DFT results

Mo3Ta4 (space group I4/mmm)
functional: r²SCAN
ρλ figure of merit along the worst transport axis: 9.80 ×10⁻¹⁶ Ω m²

HfNbPtTi (space group P4mm)
functional: r²SCAN
ρλ figure of merit along the worst transport axis: 14.5 ×10⁻¹⁶ Ω m²

Co2Al2Si (space group P-3m1)
functional: r²SCAN
ρλ figure of merit along the worst transport axis: 14.2 ×10⁻¹⁶ Ω m²

Ba2Ni2Rh (space group R-3m)
functional: r²SCAN+rVV10
ρλ figure of merit along the worst transport axis: 62.4 ×10⁻¹⁶ Ω m²
current spin polarization: -9 %

AcBa5S6 (space group C2/m)
functional: r²SCAN+rVV10
ρλ figure of merit along the worst transport axis: 51.3 ×10⁻¹⁶ Ω m²

Ag9Al2Sr3 (space group Immm)
functional: r²SCAN
ρλ figure of merit along the worst transport axis: 26.7 ×10⁻¹⁶ Ω m²

AuNiPt6 (space group P4/mmm)
functional: r²SCAN
ρλ figure of merit along the worst transport axis: 11.1 ×10⁻¹⁶ Ω m²

BaInPtSn2 (space group Imm2)
functional: r²SCAN
ρλ figure of merit along the worst transport axis: 24.6 ×10⁻¹⁶ Ω m²

Ag3Ga4InLa2 (space group P-4m2)
functional: r²SCAN
ρλ figure of merit along the worst transport axis: 28.3 ×10⁻¹⁶ Ω m²

GeIr2La (space group I41/amd)
functional: r²SCAN
ρλ figure of merit along the worst transport axis: 51.3 ×10⁻¹⁶ Ω m²

C2Fe2Y (space group Fddd)
functional: r²SCAN
ρλ figure of merit along the worst transport axis: 20.4 ×10⁻¹⁶ Ω m²

Mg14SbZn (space group Amm2)
functional: r²SCAN
ρλ figure of merit along the worst transport axis: 20.4 ×10⁻¹⁶ Ω m²